Computed values

Crystal; Symmetry; System; Method; Remark; Result
Te-site-doped CdTe (F-43m) with 2.3×10²⁰ Br atoms per cm³ (1.56% of that sublattice); -; periodically arranged neutral impurities, cell dimensions from r2SCAN+rVV10 for the undoped crystal, no spin-orbit interaction; LAK on r²SCAN geometries; the same calculation in HSE06 missed its lab check; "calculated band-gap change ΔEg for jellium electron doping of the pure host to the same carrier concentration -0.002 eV; increase in the optical gap ΔEg,opt (undoped host, equal electron density in jellium) 0.818 eV; optical effective mass m*_opt of the dopant-free host with as many extra electrons and a uniform neutralizing background 0.276 m_0; bare plasma energy of the jellium-doped host at the same electron density 1.06 eV"
one F atom on free-standing monolayer 1H-MoS2 with one S vacancy in the upper face; -; where it lands from below; r²SCAN+rVV10; -; "magnitude of the largest atomic moment opposing the main one, in its PAW sphere 0.16 Bohr magnetons; largest local magnetic moment (magnitude, within the PAW sphere) 0.53 Bohr magnetons"
gaseous Fe(CO)4(PF3); -; name: tetracarbonyl(trifluorophosphine)iron; binary-encounter-Bethe (BEB) theory on Hartree-Fock orbitals with an ωB97M-V threshold; "not checked against measurements; its ionization threshold is unsure"; "total ionisation cross section σ_ion for 10 eV electrons 0.148 Å²; total ionisation cross section σ_ion for 12 eV electrons 0.435 Å²; total ionisation cross section σ_ion for 15 eV electrons 0.922 Å²; total ionisation cross section σ_ion for 20 eV electrons 2.48 Å²; total ionisation cross section σ_ion for 30 eV electrons 7.68 Å²; total ionisation cross section σ_ion for 50 eV electrons 13.6 Å²"
gaseous MoH(CO)4; -; name: tetracarbonylhydridomolybdenum; G0W0@ωB97X-D3(BJ)//ωB97X-D3(BJ); not checked against measurements; "IE of occupied level 1, numbered from the top with degenerate levels merged 7.8 eV; IE of occupied level 2, numbered from the top with degenerate levels merged 8.0 eV; IE of occupied level 3, numbered from the top with degenerate levels merged 8.3 eV; IE of occupied level 4, numbered from the top with degenerate levels merged 8.5 eV; IE of occupied level 5, numbered from the top with degenerate levels merged 11.1 eV; IE of occupied level 6, numbered from the top with degenerate levels merged 13.7 eV"
a single Ag adatom at a B step (with a triangular microfacet) of Pd(111); -; -; transition-state theory on r²SCAN+rVV10 with PBEsol's prefactor; "this method missed its lab check on barriers; the slab's magnetism may be an artefact; only a scale, as the barrier is under 3 kT"; "terrace diffusion hop rate per path at 100 °C 1.2e+11 s⁻¹; terrace diffusion hop rate per path at 250 °C 2.5e+11 s⁻¹; terrace diffusion hop rate per path at 400 °C 3.7e+11 s⁻¹"
amorphous In-Zn oxide (In:Zn = 1:5); -; "O atom (bonded to 5 Zn; to 4 Zn without the defect; 3.49 Å from the defect) at an O vacancy (charge +2; the missing O was bonded to 4 Zn; nearest metals Zn at 2.0 Å, Zn at 2.1 Å, Zn at 2.3 Å, Zn at 2.5 Å and Zn at 3.3 Å)"; LAK on r²SCAN geometries; "such values missed their lab check; a learned potential made the glass; includes a lasting rearrangement of the glass"; ¹⁷O quadrupole coupling C_Q (eQV_zz/h) -2.81 MHz
amorphous InGaZnO4 (cooled at 3 K/ps); -; "Ga atom (bonded to 5 O; 3.47 Å from the defect) at an O vacancy holding one H (charge -1; as H on metal; the missing O was bonded to 1 In, 1 Ga and 2 Zn; nearest metals Zn at 1.3 Å, Ga at 1.9 Å, Zn at 1.9 Å, In at 2.6 Å and Ga at 3.2 Å)"; HSE06 on r²SCAN geometries; "such values missed their lab check; a learned potential made the glass; it may ionize in a larger cell; metals trap two of the electrons, and in HSE06 such forms are almost never as stable as charge +1"; NQCC C_Q for Ga-71 12.4 MHz
surface-fluorinated monoclinic HfO2(-111) (F coverage: 18.3 atoms/nm²); -; "reaction Hf(OiPr)* + 3 F* → Hf vacancy + HfF3(OiPr)(g) at a top Hf atom (originally bonded to 6 F; already out on the surface, 6.3 Å from its lattice site), rebuilt surface, 1.31 nm² simulation cell"; rev-vdW-DF2//r²SCAN+rVV10; "not checked against measurements; a state may be metastable; the surface has many rebuilt forms, and lower ones may exist; the surface is metastable, as it has a lower form"; ΔE_des of the etch product 1.96 eV
initially bare amorphous HfO2, then modified (O replaced by 2 Br: 0.8 per nm²); -; recoil ejection of Br from the surface, kick along the outward normal to the Br atom, which has 2 Br-Hf bonds to the surface and lies 0.40 Å below the highest atom, 1.19 nm² cell at 0 K; DFT-r2SCAN; a learned potential made the glass; "average Br-Hf bond length to the surface before the kick 2.75 Å; QTAIM charge of the kicked Br atom prior to the kick -0.64 e; mean partial charge from Bader analysis on the hafnium attached to it before momentum transfer 2.57 e"
ZnO; -; complex of a lithium atom occupying a zinc lattice site and a lithium atom occupying a zinc lattice site, charge -1, spin 1/2, about C1 symmetry, nucleus: O with 4 Zn at 1.95 to 1.99 Å, 3.06 Å from the atom with the most spin; DFT-HSE06; -; p contribution to the site's PAW-sphere spin magnetisation 0.020 electrons
amorphous Al2O3 with an amorphous HfO2 overlayer; -; "O atom (bonded to 1 H at 1.01 Å, 1 Al at 1.84 Å and 1 Hf at 2.09 Å; bonded to the added H; 0.4 Å into the amorphous HfO2 from the interface) at interstitial H (charge +1; 0.6 Å into the amorphous HfO2 from the interface) in a stack"; PBEsol ΔSCF on HSE06 geometries; "atoms' shifts narrowly missed their lab check; one small model of the interface; includes a wider rearrangement of the stack"; "defect-induced shift in the O 1s binding energy of the same atom 1.78 eV; initial-state part of the defect-induced O 1s BE shift (same atom, with vs. without the defect) 1.10 eV; final-state component of the O 1s CLS vs. the same atom in the defect-free cell 0.68 eV"
amorphous In-Zn oxide (In:Zn = 1:3); -; "O atom (bonded to 1 In and 3 Zn; 2.02 Å from the defect) at an O vacancy (charge +2; the missing O was bonded to 2 In and 2 Zn; nearest metals Zn at 2.3 Å, Zn at 2.4 Å, In at 2.5 Å, In at 2.6 Å and Zn at 2.9 Å)"; DFT-r2SCAN; "not checked against measurements; a learned potential made the glass; without the cell's charged background, about 0.2 eV higher per unit of positive charge; with the core hole its sign may differ"; "initial-state chemical shift of the O 1s binding energy from its mean in the defect-free film 0.34 eV; defect-induced initial-state shift in the O 1s binding energy of the same atom 0.48 eV"
bare (110)-oriented surface of rutile-structured SnO2; -; "Mo atom (in F5Mo; bonded to 5 F, and to O of the surface) of reacted MoF6 (split into F5Mo (on O and Sn) and F (on Sn)), adsorbed at a surface density of 0.78 × 10¹⁴ per cm²"; r²SCAN ΔSCF on r²SCAN+rVV10 geometries; "its lab check passed, but had no case like this; its calibration, in a metal, may not carry over; other products may be lower; less sure, as electrons probably drifted into a level that the hole pulls down; functionals disagree widely; less sure for a transition metal in a compound"; Mo 3d5/2 binding energy (referenced to the vacuum level of the adsorbate-free surface, calibrated to one measured line) 240.63 eV
layered hexagonal (held flat) ZnO with Na on 16.7% of the cation sites and Y on 16.7% of the cation sites; -; stress-free, one quasi-random Zn32Na8Y8O48 cell; DFT-r2SCAN; not checked against measurements; "lattice constant a 3.555 Å; c-axis lattice parameter 4.569 Å"
bulk AlN (P63mc) in which carbon occupies 6.25% of the aluminum positions (impurity density 3.0×10²¹ cm⁻³); -; dopants neutral and periodically arranged, cell fixed at undoped r2SCAN, Wyckoff site symmetry m, no SOC; TASK on r²SCAN geometries; "not checked against measurements; other states lie between the host-like edges"; calculated doping-induced band gap change between the host-like band edges -0.324 eV
gas-phase dissociative ionization e⁻ + YH(NEtMe)2 → Y(NEtMe)2⁺ (rearranged) + H + 2 e⁻; -; -; B2GP-PLYP-D3(BJ)//ωB97X-D3(BJ); not checked against measurements; thermochemical threshold Eth(0 K) 7.77 eV
Si(100)-(2×1), with one F on each dimer atom; -; "etch step (*Si)SiF3 + Br(g) → *Si• + SiBrF3(g) (Br• breaking the last Si-Si back bond; once the site has reacted with 2 F2), 1.18 nm² cell"; rev-vdW-DF2//r²SCAN+rVV10; "not checked against measurements; its electronic state is in doubt; without the halogen atom's spin-orbit coupling"; ΔE from separated reactants to adsorbed products, prior to desorption -2.14 eV
F-covered amorphous Al2O3 (7.2 F nm⁻²); -; band of the antisymmetric Al-F stretch of F bonded to two Al (one mode per cell), A_cell = 1.1 nm²; r²SCAN+rVV10; "such values missed their lab check in r2SCAN+rVV10; one small patch, and a learned potential made the glass; less sure, as it couples to atoms that were held"; harmonic frequency 579 cm-1
Cu(111) slab with a single Pd-for-Cu substitution at 4.1 Å depth; -; -; rev-vdW-DF2; -; "height of the palladium atom over the uppermost atoms of the pristine surface -4.13 Å; off-site relaxation distance of palladium 0.02 Å; Pd–Cu nearest-neighbour distance 2.58 Å; q_Bader(Pd) -0.38 e; maximum host-atom displacement Δr_max 0.06 Å"
amorphous ZrO2 on amorphous Al2O3; -; "Zr atom (bonded to 1 H at 2.01 Å and 7 O at 2.08 to 2.48 Å; bonded to the added H; 4.9 Å into the amorphous ZrO2 from the interface) at interstitial H (charge -1; 5.2 Å into the amorphous ZrO2 from the interface) in a stack"; HSE06 ΔSCF; "atoms' shifts narrowly missed their lab check; one small model of the interface; includes a wider rearrangement of the stack"; ΔEB(Zr 3d) referenced to the average line position inside the a-ZrO2 layer without the defect -0.51 eV
AlN; -; complex of an aluminum-site vacancy and a gallium atom occupying an aluminum lattice site, charge -1, spin 1, about C1 symmetry, nucleus: Al with 4 N at 1.86 to 1.89 Å, 3.8 Å from the atom with the most spin, mean of 2 alike; DD-PBE0 on HSE06 geometries; the isotropic part lacks core polarization; "²⁷Al isotropic hyperfine coupling constant -14.1 MHz; ²⁷Al anisotropic hyperfine constant b (A∥ = a + 2b) 0.64 MHz"
hexagonal MoP; P-6m2, hexagonal; zinc atom occupying a phosphorus lattice site, Δμi ≤ 0 and vacancy E_f ≥ 0 as the only bounds on the rich limits, no limits from other compounds; PBEsol on r²SCAN geometries; not checked against measurements; "solution energy of Zn under Mo-rich conditions, relative to bulk Zn 0.72 eV; solution energy of Zn under P-rich conditions, relative to bulk Zn 2.24 eV"
missing Si atom close to the Si4O5N2/Si(001) heterointerface; -; Si side of interface 1, d = 3.4 Å; TASK; "one site in one model; a nearby site is lower; a lower state of another sort isn't counted; a broken-symmetry spin state; the same calculation in HSE06 missed its lab check"; ε(0/-1) − E_VBM, Si 0.54 eV
a-InGaZnO (In:Ga:Zn = 3:1:2); -; "O atom (bonded to 2 Ga and 2 Zn; to 2 Ga and 1 Zn without the defect; 3.21 Å from the defect) at an O vacancy with one H 2.8 Å away (charge -1; as H on metal; the missing O was bonded to 2 In, 1 Ga and 1 Zn; the metals nearest to the vacant site are In at 1.5 Å, In at 2.1 Å, Zn at 2.2 Å, Ga at 2.2 Å and Ga at 3.4 Å)"; HSE06 on r²SCAN geometries; "such values missed their lab check; a learned potential made the glass; metals trap two of the electrons, and in HSE06 such forms are almost never as stable as charge +1"; ¹⁷O quadrupole coupling C_Q (eQV_zz/h) 2.42 MHz